According to harmonic transition-state theory on r²SCAN+rVV10//rev-vdW-DF2, the reaction AlH3(N(CH3)3)* → AlH2(N(CH3)3)* + H* on Al-terminated RuAl(100) precovered with 22.3 Ru per nm² (slab area 1.07 × 10⁻¹⁴ cm² per cell) (remark: the same calculation in rev-vdW-DF2 missed its lab check on clean surfaces' barriers; a bond is so stretched that an adsorbate may be little more than its pieces; the program warned about an electronic state; a pose with a barely broken bond is lower; an adsorbed state may be short-lived; it may split as it lands; may include the slab's own magnetism; the layer is metastable; may be too fast, as any rise to the separated fragments isn't counted) has a log10 of the forward rate constant in s⁻¹ (200 °C) of 8.5, a log10 of the forward rate constant in s⁻¹ (300 °C) of 9.3 and a log10 of the forward rate constant in s⁻¹ (400 °C) of 9.9.
At the LC-ωPBE-D3(BJ)/SMD//B3LYP-D4 level, the process HF + SiH(SiH3)2(SiH2OH) → SiH2F(OH) + SiH2(SiH3)2 in the aqueous phase (1 M undissociated species in pure water, implicit solvent only) (remark: checked against only a few measurements; the continuum hydrates HF too weakly) shows a Gibbs energy of reaction at 25 °C of -127.0 kJ/mol.
At the optB88-vdW//rev-vdW-DF2 level, the elementary step CH3C(C)C(C)CHCHCC* + O* → CH2C(C)C(C)CHCHCC* + OH* on Ru(0001) (remark: the same calculation in rev-vdW-DF2 missed its lab check) shows an activation barrier from the separately adsorbed reactants of 1.34 eV.
According to r²SCAN+rVV10, the band of the umbrella of SiH3 bonded to Ge (one mode per cell) at the reacting site before the step SiH3* → SiH* + H2(g) (at two bonded surface atoms (Ge-SiH3 and Ge-H)) on Ge(110) covered with hydrogen except at the reacting site (computational cell 1.4 nm² in area) (remark: not checked against measurements; this method's intensities are noisy on Si and Ge, and weak ones by twofold or more) has an infrared intensity (per cell, field normal to the surface) of 110 km/mol.
According to r²SCAN-D4//ωB97X-D3(BJ), the gas-phase ion-pair formation e⁻ + NiPr2 → (CH3)2CHNC(CH3)2⁺ + H⁻ + e⁻ (parent molecule: diisopropylaminyl radical) (remark: not checked against measurements) has a thermochemical threshold energy at 0 K of 8.48 eV.
According to r²SCAN+rVV10, the reaction N-H* + MoCl5 → N-MoCl4* + HCl on TiN(111), with a full layer of NH in the places of the next N (0.93 nm² cell) (remark: not checked against measurements) has a reaction energy (from the separated reactants to the adsorbed products) of -1.13 eV, a reaction energy (from the separated reactants to the separated products) of -0.69 eV, a reaction energy (from the separated reactants to the separated products, with the surface annealed) of -2.08 eV and a desorption energy of the gaseous product of 0.44 eV.
According to LAK on r²SCAN geometries, an O atom (of a hydroxyl; neighbours Ga at 1.88 Å (which has 4 O), Zn at 1.99 Å (4 O); H at 0.989 Å; 0.99 Å from the defect) at interstitial H (charge +1; as a hydroxyl; nearest metals Ga at 2.4 Å, Zn at 2.4 Å, Zn at 2.4 Å, Zn at 2.7 Å and Zn at 2.9 Å) in amorphous ternary oxide containing gallium and zinc in a mole ratio of 1 to 2 (remark: such values missed their lab check; a learned potential made the glass; includes a lasting rearrangement of the glass; the sign means little, as η is near 1) has a quadrupole coupling C_Q of ¹⁷O of 5.45 MHz and a field-gradient asymmetry η of 0.92.
At the transition-state theory on optB88-vdW//r²SCAN+rVV10 level, the reaction Hf(MeCp)2Me(OMe) → Hf(MeCp)2(OMe)* + Me* (opening one of the surface's Si-O bonds; Hf(MeCp)2Me(OMe) = methoxo(methyl)bis(methylcyclopentadienyl)hafnium) on a-SiO2 (4.1 Si-CH3/nm²) (1.45 nm² slab cell, gas phase at 10 Pa) (remark: r2SCAN+rVV10 missed its lab check on sticking probabilities; a lower path may exist; may include the release of crowding strain; one patch of a glass that a learned potential made; the slab may have a lower form) shows a Arrhenius activation energy of the reaction from the adsorbed state (250 °C) of 2.08 eV, a log10 of the rate constant of the reaction from the adsorbed state in s⁻¹ (250 °C) of -9.5, a log10 of the reverse rate constant in s⁻¹ (250 °C) of -11.5 and a log10 of the reaction probability per collision (250 °C) of -19.6.